Relaxed structures from a DFT study of an O vacancy near the interface of amorphous Al2O3 on SnO(001)

They can include metastable forms and reference structures, such as a clean host or a free molecule. Learned potentials proposed many of the starting structures, and made any amorphous part.

A periodic cell (Al100O245Sn96, charge +2), relaxed in HSE06+D3(BJ):
441
Lattice="10.7281 10.7281 0 -10.7281 10.7281 0 0 0 28.4067" pbc="T T T"
Sn 4.531 4.65 1.709
Sn -0.785 4.739 1.688
Sn -3.57 7.386 1.69
Sn 7.157 7.38 1.693
Sn -1.035 10.125 1.716
Sn 9.691 10.134 1.719
Sn -3.65 12.705 1.74
Sn 7.086 12.696 1.713
Sn 4.53 15.381 1.694
Sn -0.792 15.466 1.704
Sn 1.736 2.064 1.768
Sn 1.731 12.791 1.751
Sn 1.824 7.491 1.884
Sn -6.449 10.03 1.936
Sn 4.291 10.025 1.899
Sn 1.817 18.228 1.905
O -2.188 3.365 2.728
O -2.191 14.092 2.75
O -4.811 5.967 2.844
O -2.122 6.053 2.828
O 3.233 6.083 2.807
O 5.705 8.644 2.834
O -2.122 16.777 2.835
O 3.226 16.817 2.801
O 0.293 0.775 2.874
O 3.179 3.382 2.929
O 5.921 5.966 2.852
O 0.576 6.154 2.909
O -5.028 8.653 2.852
O -2.326 8.741 2.919
O 8.396 8.733 2.916
O 0.349 8.829 2.853
O -5.086 11.337 2.892
O 5.638 11.326 2.884
O 0.287 11.5 2.855
O 5.853 14.01 2.933
O 3.172 14.112 2.908
O 0.568 16.875 2.903
O 0.345 19.558 2.874
O 0.484 3.457 2.979
O -7.772 11.429 3.006
O -2.414 11.431 2.976
O 2.953 11.432 2.97
O 8.313 11.433 2.987
O -4.871 14.011 2.958
O 0.48 14.182 2.978
O -7.706 8.733 3.184
O 3.029 8.734 3.162
Sn -0.974 2.085 4.026
Sn -3.485 4.666 3.966
Sn -0.915 7.419 4.014
Sn 7.042 10.037 4.05
Sn -0.967 12.804 4.028
Sn -3.486 15.4 3.986
Sn 1.862 15.464 4.044
Sn -0.925 18.151 4.021
Sn 1.859 4.742 4.051
Sn -6.203 7.294 4.065
Sn 4.524 7.303 4.06
Sn -3.679 10.036 4.055
Sn 1.605 10.149 4.105
Sn -9.135 10.153 4.128
Sn 4.429 12.75 4.065
Sn -6.3 12.755 4.09
Sn 1.762 1.978 6.532
Sn -0.803 4.643 6.514
Sn 4.563 4.62 6.527
Sn -3.542 7.299 6.519
Sn 1.824 7.344 6.526
Sn 7.187 7.303 6.522
Sn -6.351 9.983 6.53
Sn -0.987 10.006 6.523
Sn 4.378 9.982 6.53
Sn 9.735 10.003 6.529
Sn -3.603 12.663 6.522
Sn 1.764 12.707 6.529
Sn 7.123 12.659 6.521
Sn 4.562 15.343 6.523
Sn -0.8 15.372 6.515
Sn 1.819 18.069 6.523
O 0.343 0.634 7.623
O -2.174 3.278 7.594
O 3.189 3.298 7.64
O -2.127 5.965 7.641
O 3.241 5.983 7.624
O -4.971 8.623 7.609
O 5.758 8.626 7.61
O 0.389 8.683 7.619
O -5.022 11.305 7.637
O 5.704 11.303 7.64
O 0.345 11.365 7.62
O -2.172 14.008 7.595
O 3.19 14.024 7.64
O -2.124 16.693 7.641
O 3.239 16.708 7.617
O 0.385 19.407 7.62
O 0.5 3.317 7.729
O -4.804 5.94 7.686
O 5.927 5.944 7.689
O 0.564 6.001 7.681
O -2.285 8.641 7.718
O 8.441 8.641 7.729
O -7.708 11.343 7.686
O -2.342 11.329 7.708
O 3.02 11.345 7.685
O 8.383 11.328 7.714
O -4.855 13.99 7.725
O 0.502 14.046 7.729
O 5.871 13.986 7.724
O 0.564 16.726 7.683
O -7.65 8.658 7.754
O 3.082 8.66 7.76
Sn -0.922 1.949 8.788
Sn -3.479 4.606 8.79
Sn 1.881 4.65 8.795
Sn -6.222 7.293 8.793
Sn -0.859 7.314 8.794
Sn 4.51 7.297 8.799
Sn -9.032 10.006 8.799
Sn -3.665 9.971 8.799
Sn 1.699 10.01 8.8
Sn 7.059 9.972 8.807
Sn -6.278 12.659 8.803
Sn -0.919 12.679 8.787
Sn 4.448 12.658 8.805
Sn -3.475 15.337 8.792
Sn 1.884 15.376 8.795
Sn -0.859 18.039 8.801
Sn 1.793 1.847 11.222
Sn -0.779 4.479 11.208
Sn -0.764 15.203 11.232
Sn -6.079 15.286 11.248
Sn -3.573 7.249 11.257
Sn 1.923 7.271 11.251
Sn 7.172 7.257 11.305
Sn -6.337 9.929 11.304
Sn 4.395 9.926 11.341
Sn 9.739 9.934 11.294
Sn -0.981 9.96 11.25
Sn -3.593 12.581 11.291
Sn 1.793 12.583 11.252
Sn 7.133 12.576 11.312
Sn 4.64 15.278 11.26
Sn 1.919 17.985 11.258
O 0.343 0.531 12.344
O -2.066 5.865 12.318
O 3.304 5.9 12.344
O 0.389 8.573 12.338
O 0.33 11.273 12.338
O -7.474 13.93 12.282
O 3.253 13.935 12.313
O -2.13 3.18 12.36
O 0.555 3.201 12.427
O 0.619 5.905 12.367
O -4.944 8.588 12.385
O 5.791 8.592 12.426
O -5.024 11.258 12.433
O -2.133 13.902 12.357
O -2.047 16.583 12.358
O 0.634 16.622 12.396
O 3.307 16.634 12.357
O 0.394 19.285 12.389
O -4.743 5.899 12.464
O -2.265 8.516 12.529
O -7.633 8.588 12.543
O -2.358 11.207 12.461
O 8.373 11.203 12.489
O -7.71 11.274 12.458
O 3.011 11.273 12.49
O 5.702 11.264 12.461
O -4.815 13.939 12.512
O 0.556 13.932 12.478
O 5.914 13.947 12.526
O -4.731 16.613 12.468
O 8.479 8.497 12.616
O 3.089 8.58 12.572
Sn -0.823 7.194 13.301
Sn 1.969 4.514 13.445
Sn -0.796 17.891 13.357
Sn 1.979 15.242 13.501
Sn -0.864 1.882 13.583
Sn -3.431 4.538 13.585
Sn -6.192 7.225 13.61
Sn 4.523 7.214 13.642
Sn -3.667 9.915 13.595
Sn 1.691 9.949 13.613
Sn 7.062 9.921 13.645
Sn -9.019 9.958 13.602
Sn -6.281 12.621 13.593
Sn -0.88 12.595 13.586
Sn 4.45 12.625 13.62
Sn -3.437 15.248 13.587
O -0.273 4.613 15.54
O -0.228 15.21 15.698
Al -0.362 6.555 15.828
Al -0.335 17.179 15.892
O 1.478 6.306 16.001
O 1.475 16.891 16.284
Al 1.356 4.579 16.389
O 3.055 8.786 16.43
O -7.849 8.814 16.648
O 0.058 8.193 16.675
Al 1.323 15.158 16.66
O 0.035 18.858 16.721
O 2.558 3.474 16.794
O -1.807 6.061 16.897
Al 1.836 7.725 16.941
O -1.826 16.71 16.881
Al -1.195 4.394 17.019
O 2.558 14.122 17.118
Al -1.245 15.05 17.121
Al 1.755 18.372 17.113
O 0.63 1.461 17.247
O -1.884 10.713 17.331
O 8.898 10.785 17.346
O 0.544 12.244 17.322
O -2.076 2.953 17.398
Al -6.869 9.747 17.646
Al 3.876 9.719 17.599
Al -8.515 12.752 17.604
O -2.13 13.628 17.58
Al -0.894 20.034 17.646
Al -0.899 9.243 17.675
O -7.145 11.507 17.708
O -4.948 14.699 17.746
Al -0.976 1.54 17.821
Al 2.164 12.616 17.837
O 5.87 14.661 17.79
O 8.274 8.544 17.895
O 3.388 11.354 17.938
Al -1.055 12.188 17.863
O 0.299 4.704 17.97
O -2.466 8.496 18.045
O 5.639 9.348 17.969
O -5.102 9.402 18.054
Al -3.404 10.187 18.236
Al 7.335 10.188 18.215
O 0.18 15.297 18.184
Al -2.389 17.596 18.277
Al -2.4 6.788 18.379
Al 7.101 13.602 18.369
Al -3.767 13.662 18.416
O 4.413 6.626 18.524
O -6.618 7.065 18.575
O 1.73 7.077 18.639
O 6.731 11.912 18.7
O -4.008 11.926 18.779
O -4.042 6.54 18.861
O -3.934 17.327 18.937
O 1.515 17.902 18.916
Al -5.173 7.873 19.015
Al 5.559 7.877 18.996
Al -4.987 15.852 19.046
O 3.079 9.236 19.133
Al -4.786 4.943 19.17
O -0.03 9.37 19.23
O 0.004 20.182 19.195
Al 0.498 5.875 19.319
O -7.733 9.711 19.322
O -1.148 1.624 19.506
Al -7.284 11.436 19.495
O -8.344 12.829 19.506
Al 0.461 16.44 19.523
O -1.24 17.109 19.507
O -1.276 6.157 19.579
O -1.153 11.909 19.585
Al 3.244 6.13 19.697
O 2.168 12.546 19.716
Al 3.302 16.851 19.748
Al 3.048 10.917 19.841
O -3.618 14.756 19.846
Al 1.611 19.485 19.767
O -3.455 3.969 19.852
Al 1.586 8.516 19.939
O 7.52 9.998 19.974
O -3.027 10.071 20.022
O 2.061 15.607 20.033
O 1.896 4.995 20.167
O 4.686 15.901 20.435
O 4.567 5.091 20.452
Al -1.173 9.991 20.481
Al 6.463 11.439 20.462
Al -4.171 11.486 20.553
O -5.034 8.34 20.746
O 5.681 8.299 20.738
O 4.587 11.256 20.669
O -6.036 11.368 20.675
Al 2.146 3.321 20.791
O 0.546 7.215 20.782
Al 2.183 13.96 20.751
Al -0.612 20.432 20.869
Al -0.727 2.061 21.046
Al -0.678 12.681 21.013
O 2.994 7.286 21.061
O 1.901 9.915 21.11
O 2.962 17.965 21.161
Al -1.495 17.357 21.255
Al -1.281 6.619 21.37
O -1.776 8.413 21.357
O 6.283 12.973 21.429
O 0.23 16.842 21.375
O -1.72 19.127 21.385
O 1.091 19.917 21.38
Al 7.23 9.02 21.497
O -4.374 12.968 21.544
O 0.597 13.832 21.518
O 0.649 3.009 21.585
Al -3.405 3.787 21.637
Al -3.483 8.94 21.576
Al -3.432 14.549 21.603
O -0.626 11.086 21.823
O 10.141 11.18 21.821
O -7.119 13.83 21.801
O -1.825 13.771 21.838
O 3.639 13.839 21.756
O -1.82 3.102 21.944
O -2.843 5.758 21.908
Al 4.462 7.847 21.925
O -2.853 16.43 21.892
Al -6.229 7.857 21.974
Al 4.68 12.44 21.984
Al -6.022 12.507 22.045
Al 1.503 6.364 22.078
O 6.874 10.654 22.145
Al 4.361 4.79 22.232
O -3.823 10.616 22.164
Al 1.74 17.107 22.221
Al 4.408 15.467 22.255
O -0.121 5.529 22.365
O 5.01 6.421 22.743
O -5.75 6.403 22.773
Al 2.126 9.387 22.76
O 2.653 5.202 22.906
Al -8.752 9.227 22.904
O -6.954 9.162 22.948
Al -0.511 14.328 22.918
Al -0.551 3.859 22.98
O 3.882 9.139 22.981
O -4.671 14.982 23.041
O 6.068 14.992 23.032
O 2.657 15.834 22.987
O -3.875 8.161 23.11
O 6.98 8.167 23.059
Al -3.988 17.039 23.137
Al -3.988 6.244 23.162
O 1.518 7.762 23.247
Al -0.186 11.194 23.539
O 1.535 18.332 23.452
Al -0.161 0.589 23.57
Al 7.433 11.287 23.642
O -6.272 11.736 23.597
O 4.434 11.728 23.568
Al -3.313 11.275 23.673
O -9.34 10.532 23.846
O 1.375 10.501 23.863
O -0.078 12.912 23.887
O -0.937 15.637 23.881
O -0.112 2.285 23.951
O 9.018 10.647 24.101
O -1.742 10.636 24.169
O -3.336 12.926 24.247
O 7.34 12.941 24.156
O -1.556 4.337 24.393
Al -6.074 9.898 24.368
Al 4.719 9.891 24.366
Al 2.705 4.757 24.651
Al -4.822 14.033 24.689
Al 5.915 13.977 24.727
O -6.676 14.317 24.679
O 4.074 14.28 24.671
O -4.297 10.307 24.848
O 6.476 10.311 24.827
Al 2.741 15.413 24.757
O -3.545 17.272 24.82
O -3.565 6.543 24.855
Al -3.798 8.339 24.916
Al 6.995 8.37 24.877
Al 1.491 7.372 24.959
Al 3.795 12.428 25.125
O -5.601 8.322 25.242
O 5.199 8.318 25.229
Al -6.932 12.481 25.15
Al 1.589 18.039 25.17
O 1.138 4.24 25.257
O 2.944 6.372 25.403
O 1.196 14.892 25.404
Al -2.293 2.922 25.469
O -0.006 6.644 25.489
O 3.022 17.02 25.514
Al 0.553 2.492 25.614
O 3.658 10.523 25.644
Al 0.537 13.169 25.573
Al -0.542 15.715 25.584
Al -0.585 4.955 25.746
O -7.068 10.561 25.683
O 2.139 12.447 25.683
O -8.575 12.495 25.732
O 0.117 17.361 25.719
O 1.462 8.834 25.836
Al 1.727 10.637 25.84
Al -2.539 13.366 25.825
O -3.71 3.952 25.938
Al 9.152 10.513 25.895
Al -8.995 10.672 25.876
O -5.346 12.679 25.926
O 5.353 12.655 25.918
O -3.694 14.699 25.919
O 1.516 19.584 25.875
O 0.013 0.527 25.952
O -2.237 8.761 26.012
O 8.534 8.773 25.98
Al -1.578 10.461 25.951
O -0.019 11.271 26.007
O -0.967 13.998 26.19
Al 4.362 7.153 26.296
Al -3.627 16.4 26.348
Al -3.602 5.638 26.374
Al -6.332 7.151 26.389
O 8.079 11.817 26.421
O -0.822 3.244 26.483
Al -4.451 11.279 26.459
Al 6.38 11.359 26.451
O -2.723 11.718 26.564
Al -1.093 7.471 26.682
Al -1.099 18.212 26.737
O -1.927 16.632 26.804
O -1.903 5.897 26.871
O 5.577 6.148 26.972
O -5.069 6.216 27.061
O 3.465 8.169 27.435
Al 3.926 9.918 27.434
O -7.285 8.166 27.488
Al -6.841 9.912 27.498
Al 1.633 8.618 27.643
O -5.177 10.332 27.639
O 5.585 10.382 27.588
O 2.168 10.34 27.687
O -8.577 10.371 27.729
Al 1.593 19.387 27.71
O -0.045 8.135 27.876
O -0.092 18.946 27.931

A periodic cell (Al100O245Sn96, charge +1, net moment 1 μB), relaxed in HSE06+D3(BJ):
441
Lattice="10.7281 10.7281 0 -10.7281 10.7281 0 0 0 28.4067" pbc="T T T"
Sn 4.538 4.648 1.697
Sn -0.772 4.74 1.68
Sn -3.567 7.381 1.681
Sn 7.157 7.383 1.683
Sn -1.025 10.117 1.699
Sn 9.701 10.124 1.711
Sn -3.64 12.696 1.701
Sn 7.092 12.693 1.704
Sn 1.748 12.782 1.74
Sn 4.539 15.375 1.691
Sn -0.772 15.47 1.676
Sn 1.747 2.056 1.754
Sn 1.829 7.482 1.889
Sn -6.44 10.019 1.908
Sn 4.293 10.014 1.902
Sn 1.824 18.22 1.901
O -2.176 3.364 2.719
O -2.175 14.093 2.712
O -4.803 5.961 2.843
O 5.927 5.963 2.847
O -2.115 6.05 2.82
O 3.239 6.072 2.814
O -5.02 8.643 2.845
O 5.709 8.641 2.849
O 0.297 11.495 2.842
O -2.115 16.779 2.813
O 3.237 16.806 2.803
O 0.299 0.769 2.861
O 3.188 3.375 2.92
O 0.581 6.146 2.92
O -2.324 8.736 2.908
O 8.401 8.735 2.911
O 0.351 8.824 2.857
O -5.082 11.326 2.88
O 5.647 11.323 2.881
O -4.859 14.005 2.94
O 5.868 14.004 2.935
O 3.189 14.105 2.911
O 0.579 16.875 2.919
O 0.349 19.555 2.874
O 0.496 3.45 2.972
O -7.766 11.426 2.994
O -2.405 11.429 2.961
O 2.961 11.426 2.981
O 8.323 11.43 2.975
O 0.497 14.176 2.964
O -7.701 8.725 3.183
O 3.029 8.723 3.177
Sn -0.963 2.081 4.011
Sn -3.473 4.661 3.959
Sn 1.87 4.73 4.047
Sn -0.915 7.418 4.009
Sn -3.674 10.037 4.038
Sn 7.051 10.036 4.044
Sn -0.962 12.805 4
Sn -3.47 15.39 3.958
Sn 1.87 15.455 4.04
Sn -0.921 18.144 4.012
Sn -6.197 7.292 4.059
Sn 4.529 7.294 4.063
Sn -9.123 10.149 4.117
Sn 1.607 10.146 4.103
Sn -6.285 12.746 4.07
Sn 4.44 12.744 4.063
Sn 1.77 1.979 6.524
Sn -0.797 4.644 6.507
Sn 4.567 4.62 6.519
Sn -3.541 7.3 6.511
Sn 1.825 7.343 6.52
Sn 7.188 7.303 6.514
Sn -6.346 9.984 6.522
Sn -0.983 10.006 6.515
Sn 4.383 9.983 6.524
Sn 9.742 10.004 6.52
Sn -3.596 12.663 6.511
Sn 1.771 12.707 6.522
Sn 7.13 12.66 6.514
Sn 4.567 15.345 6.516
Sn -0.796 15.373 6.505
Sn 1.821 18.07 6.517
O 0.35 0.636 7.617
O -2.166 3.279 7.59
O 3.196 3.3 7.636
O -2.124 5.965 7.635
O 3.243 5.983 7.619
O -4.969 8.625 7.604
O 5.759 8.627 7.608
O 0.39 8.683 7.615
O -5.016 11.306 7.631
O 5.711 11.305 7.634
O 0.351 11.366 7.614
O -2.165 14.009 7.588
O 3.197 14.026 7.637
O -2.122 16.693 7.633
O 3.241 16.709 7.612
O 0.387 19.409 7.617
O 0.507 3.318 7.724
O -4.802 5.943 7.683
O 5.928 5.945 7.686
O 0.566 6.002 7.68
O -2.284 8.642 7.712
O 8.442 8.642 7.721
O -7.648 8.659 7.747
O -7.701 11.345 7.682
O -2.336 11.33 7.704
O 3.027 11.346 7.683
O 8.39 11.329 7.709
O -4.848 13.99 7.718
O 0.509 14.046 7.722
O 5.879 13.988 7.718
O 0.566 16.728 7.68
O 3.083 8.661 7.754
Sn -0.914 1.951 8.782
Sn -3.474 4.608 8.784
Sn 1.886 4.651 8.79
Sn -6.22 7.295 8.787
Sn -0.859 7.316 8.789
Sn 4.511 7.297 8.794
Sn -9.027 10.008 8.793
Sn -3.661 9.973 8.792
Sn 1.702 10.012 8.795
Sn 7.064 9.973 8.8
Sn -6.271 12.661 8.796
Sn -0.913 12.68 8.78
Sn 4.456 12.66 8.799
Sn -3.471 15.337 8.784
Sn 1.887 15.377 8.789
Sn -0.858 18.04 8.793
Sn 1.798 1.855 11.225
Sn -0.777 4.485 11.21
Sn 1.798 12.587 11.247
Sn -0.765 15.207 11.222
Sn -6.084 15.293 11.247
Sn -3.575 7.253 11.258
Sn 1.917 7.277 11.255
Sn 7.164 7.26 11.294
Sn -6.337 9.936 11.305
Sn 4.393 9.933 11.339
Sn 9.742 9.944 11.285
Sn -0.979 9.962 11.25
Sn -3.589 12.583 11.286
Sn 7.137 12.581 11.306
Sn 4.64 15.285 11.256
Sn 1.917 17.994 11.252
O 0.346 0.539 12.338
O -2.069 5.868 12.319
O 3.299 5.91 12.344
O 0.384 8.578 12.346
O 0.335 11.279 12.329
O -7.473 13.94 12.287
O -2.129 13.905 12.35
O 3.256 13.943 12.309
O -2.054 16.586 12.342
O 3.304 16.643 12.349
O -2.128 3.184 12.358
O 0.558 3.208 12.43
O 0.614 5.912 12.371
O -4.947 8.594 12.384
O 5.786 8.597 12.42
O -5.021 11.264 12.43
O 0.628 16.629 12.382
O 0.39 19.292 12.379
O -4.746 5.904 12.463
O -2.269 8.518 12.528
O -7.638 8.596 12.54
O -2.355 11.209 12.459
O 8.377 11.207 12.483
O -7.707 11.283 12.463
O 3.016 11.282 12.491
O 5.706 11.27 12.455
O -4.812 13.944 12.501
O 0.558 13.937 12.464
O 5.918 13.952 12.516
O -4.736 16.619 12.464
O 8.473 8.502 12.595
O 3.085 8.589 12.573
Sn -0.828 7.198 13.31
Sn -0.804 17.898 13.343
Sn 1.967 4.523 13.456
Sn 1.974 15.25 13.495
Sn -0.861 1.887 13.584
Sn -3.432 4.541 13.583
Sn -6.197 7.231 13.609
Sn 4.521 7.222 13.642
Sn -3.666 9.92 13.595
Sn 7.063 9.925 13.636
Sn -9.022 9.963 13.603
Sn 1.691 9.959 13.618
Sn -6.276 12.63 13.593
Sn -0.874 12.603 13.583
Sn 4.454 12.634 13.618
Sn -3.436 15.253 13.579
O -0.295 4.619 15.551
O -0.257 15.218 15.666
Al -0.386 6.566 15.846
Al -0.365 17.188 15.877
O 1.451 6.313 16.017
O 1.449 16.909 16.239
Al 1.325 4.588 16.421
O 3.025 8.789 16.42
O -7.864 8.814 16.632
Al 1.299 15.175 16.629
O 0.03 8.208 16.685
O 0 18.863 16.709
O 2.53 3.479 16.809
O -1.874 16.711 16.831
O -1.836 6.071 16.901
Al -1.226 4.402 17.029
Al 1.809 7.735 16.956
O 2.529 14.122 17.063
Al -1.27 15.058 17.099
Al 1.724 18.383 17.095
O 0.596 1.482 17.242
O -2.106 2.961 17.403
O -1.902 10.741 17.371
O 8.879 10.784 17.366
O 0.513 12.259 17.361
Al 3.841 9.729 17.591
Al -8.548 12.755 17.621
O -2.146 13.649 17.612
Al -0.925 9.262 17.693
Al -6.906 9.739 17.661
O -7.195 11.499 17.724
Al -0.92 20.024 17.668
Al -1.006 1.546 17.829
Al 2.147 12.635 17.835
O -4.962 14.712 17.776
O 5.85 14.683 17.783
O 8.234 8.547 17.874
O 3.37 11.367 17.91
Al -1.075 12.209 17.936
O 0.265 4.714 17.982
O -2.495 8.509 18.033
O 5.6 9.353 17.962
O -5.133 9.408 18.063
O 0.166 15.324 18.137
Al -3.434 10.2 18.249
Al 7.298 10.193 18.214
Al -2.452 17.592 18.227
Al -2.43 6.805 18.384
Al 7.068 13.615 18.377
O 4.363 6.645 18.53
Al -3.779 13.681 18.458
O -6.647 7.062 18.593
O 1.689 7.092 18.648
O 6.701 11.924 18.697
O -4.031 11.941 18.787
O -4.07 6.556 18.869
O -3.981 17.344 18.93
O 1.498 17.884 18.872
Al -5.209 7.882 19.032
Al 5.511 7.891 19.004
O 3.033 9.257 19.122
Al -5.008 15.859 19.081
Al -4.822 4.961 19.17
O -0.064 9.392 19.249
O -0.01 20.139 19.208
Al 0.465 5.889 19.334
O -7.769 9.687 19.331
O -1.316 17.073 19.444
O -1.168 1.638 19.511
Al -7.338 11.418 19.514
O -8.389 12.824 19.52
Al 0.421 16.458 19.486
O -1.31 6.167 19.582
Al 3.212 6.14 19.713
O -1.19 11.941 19.66
O 2.182 12.565 19.697
Al 3.022 10.934 19.839
Al 3.245 16.84 19.751
Al 1.612 19.413 19.826
O -3.498 3.98 19.86
Al 1.549 8.534 19.948
O -3.637 14.785 19.885
O 7.452 9.996 19.968
O -3.062 10.077 20.028
O 2.002 15.594 20.049
O 1.864 4.999 20.166
O 4.644 15.905 20.426
O 4.538 5.116 20.471
Al -1.205 10.026 20.507
Al 6.425 11.443 20.463
Al -4.202 11.494 20.559
O 5.639 8.297 20.748
O 4.559 11.258 20.675
O -6.071 11.374 20.672
Al 2.115 3.328 20.802
O 0.511 7.225 20.787
O -5.078 8.353 20.759
Al 2.144 13.944 20.784
Al -0.622 20.431 20.874
Al -0.76 2.068 21.057
O 2.957 7.3 21.07
O 1.876 9.928 21.116
Al -0.712 12.708 21.114
O 2.874 17.967 21.15
O 0.201 17.018 21.246
Al -1.547 17.385 21.184
Al -1.319 6.633 21.376
O -1.812 8.421 21.352
O 6.26 12.973 21.434
O -1.771 19.148 21.356
O 1.07 19.961 21.398
Al 7.189 9.024 21.505
O -4.408 12.984 21.529
O 0.618 3.013 21.602
Al -3.442 3.794 21.649
Al -3.518 8.953 21.587
O 0.617 13.741 21.594
Al -3.438 14.55 21.65
O 10.09 11.184 21.824
O -7.144 13.842 21.798
O 3.628 13.843 21.756
O -1.853 3.114 21.947
O -2.874 5.763 21.917
Al 4.427 7.849 21.942
Al -6.309 7.851 21.95
O -0.662 11.082 21.871
O -1.819 13.839 21.907
O -2.837 16.455 21.941
Al 4.653 12.444 21.995
Al -6.049 12.515 22.042
Al 1.466 6.378 22.085
O -3.867 10.626 22.166
O 6.838 10.656 22.151
Al 4.397 15.481 22.246
Al 4.339 4.797 22.253
Al 1.623 17.011 22.257
O -0.157 5.539 22.369
O -5.747 6.426 22.739
O 4.977 6.434 22.772
Al 2.092 9.404 22.767
O 2.613 5.213 22.901
Al -8.8 9.199 22.929
Al -0.586 3.867 22.987
O -7.004 9.146 22.95
O 3.847 9.146 22.99
O -4.696 15.013 23.046
O 6.027 14.988 23.045
O 2.718 15.855 22.989
O -3.86 8.179 23.13
O 6.946 8.171 23.075
Al -0.533 14.451 23.088
Al -4.004 6.288 23.168
Al -4.012 17.029 23.169
O 1.479 7.776 23.252
O 1.471 18.303 23.448
Al -0.212 0.582 23.569
Al -0.219 11.199 23.588
Al 7.391 11.287 23.649
O -6.342 11.722 23.573
O 4.404 11.734 23.584
Al -3.346 11.266 23.685
O -9.405 10.508 23.868
O 1.36 10.514 23.882
O -0.171 2.277 23.959
O -0.172 12.903 24
O 8.973 10.64 24.113
O -1.781 10.606 24.168
O -3.442 12.928 24.176
O 7.299 12.94 24.166
O -1.597 4.343 24.396
Al -6.108 9.896 24.357
Al 4.684 9.896 24.372
O -1.585 15.023 24.43
Al 2.658 4.757 24.64
O -6.731 14.32 24.639
Al -4.868 14.019 24.717
Al 5.866 13.98 24.737
O 4.018 14.27 24.712
Al 2.673 15.398 24.742
O -4.346 10.311 24.849
O 6.439 10.312 24.84
O -3.597 6.561 24.869
Al -3.828 8.367 24.935
Al 6.955 8.373 24.892
O -3.563 17.288 24.857
Al 1.45 7.37 24.959
Al 3.755 12.433 25.148
Al -6.998 12.475 25.114
O 1.089 4.24 25.248
O -5.641 8.316 25.237
O 5.157 8.321 25.241
Al 1.469 17.987 25.16
O 2.9 6.366 25.404
O 1.108 14.893 25.385
Al -2.335 2.93 25.468
O -0.052 6.651 25.488
Al -2.367 13.613 25.514
O 2.927 17.004 25.536
Al 0.505 2.489 25.617
O -7.142 10.536 25.648
O -0.044 17.304 25.633
Al -0.63 4.963 25.75
O 3.627 10.52 25.657
O 2.111 12.442 25.744
O -8.63 12.484 25.719
Al 0.496 13.136 25.681
O 1.449 8.82 25.848
Al -0.631 15.622 25.816
O -3.75 3.958 25.942
Al 9.107 10.514 25.906
Al -9.051 10.648 25.858
Al 1.698 10.624 25.852
O -5.445 12.691 25.909
O 5.319 12.653 25.935
O -3.759 14.679 25.944
O 1.442 19.539 25.87
O -0.034 0.52 25.977
O -2.276 8.781 26.048
O 8.492 8.778 26.012
Al -1.639 10.508 25.957
O -0.035 11.213 26.028
Al 4.324 7.142 26.295
Al -3.648 5.646 26.375
Al -6.391 7.139 26.363
Al -4.434 11.383 26.444
O -2.727 11.819 26.445
O 8.039 11.818 26.436
Al -3.675 16.371 26.365
O -0.865 3.25 26.489
Al 6.343 11.357 26.46
O -0.894 13.917 26.528
Al -1.132 7.484 26.691
Al -1.164 18.193 26.747
O -1.946 5.905 26.881
O -1.997 16.621 26.93
O 5.529 6.139 26.983
O -5.133 6.2 27.049
O 3.441 8.154 27.449
Al -6.859 9.926 27.432
Al 3.9 9.902 27.43
O -7.304 8.176 27.475
Al 1.61 8.601 27.647
O -5.213 10.414 27.599
O 5.553 10.379 27.604
O 2.148 10.32 27.71
O -8.607 10.353 27.711
Al 1.582 19.365 27.692
O -0.056 8.092 27.898
O -0.086 18.855 27.929
